Computed values

Q: What does r²SCAN give for TiGaN<sub>2</sub> (R3m, #160)?
A: The cell volume per atom is 12 Å³ per atom.

Task: estimate the HSE06 result for GaAl3As2Sb2 (P-4m2) (on the lattice of GaAl3P2Sb2).
Answer: calculated bandgap 1.5 eV

Q: What does PBEsol give for Sc<sub>2</sub>TiZn<sub>6</sub> (P6/mmm, #191) (remark: without LO-TO splitting)?
A: The highest-frequency Γ mode without LO–TO splitting is 251 cm-1.

Task: estimate the PBEsol result for AgCuCdSiSe<sub>4</sub> (I-4, #82).
Answer: C33 75.93 GPa, C44 27.07 GPa, Poisson's ratio (Voigt–Reuss–Hill average) 0.359, polycrystalline longitudinal sound velocity 4.032 km/s, polycrystalline transverse sound velocity 1.891 km/s and Debye temperature from elastic wave velocities 221.7 K

Q: What does r²SCAN give for half-Heusler HfPtGe (F-43m) (+1.2% uniaxial strain along [001])?
A: The calculated bandgap is 1.2 eV.

Q: What does PBEsol give for ZrGe<sub>5</sub>N<sub>8</sub> (R-3m, #166)?
A: The hole effective mass (harmonic mean over directions) is 0.394 m₀, the G<sub>VRH</sub> is 130.0 GPa, the E<sub>Hill</sub> is 323.3 GPa, the C11 is 421.5 GPa and the C12 is 127.2 GPa.

Q: What does PBEsol give for Cu2InAlS3Se (P1)?
A: The B<sub>0</sub> is 79 GPa.

Task: estimate the LDA result for KTlPb<sub>2</sub>Cl<sub>6</sub> (R3, #146) (remark: doubtful: it relaxed to a cell whose proportions differ from the given one's by over 8%).
Answer: softest optical mode frequency at q = 0 (negative if unstable) 38.75 cm-1

Task: estimate the PBEsol result for NbRh<sub>2</sub>Al<sub>3</sub> (P4/mmm, #123).
Answer: cell volume per atom 14 Å³ per atom

Task: estimate the MACE-MPA-0 (machine-learned potential) result for Lu6CoRhNi4 (I4/mmm).
Answer: formation energy -0.5 eV atom⁻¹

Q: What does OFR2 give for Ag2TeS (Cmc21)?
A: The cell volume per atom is 24 Å³ per atom.

Q: What does vdW-DF3-opt1 give for HfSnS<sub>4</sub> (Cm, #8)?
A: The cell volume per atom is 22 Å³ per atom.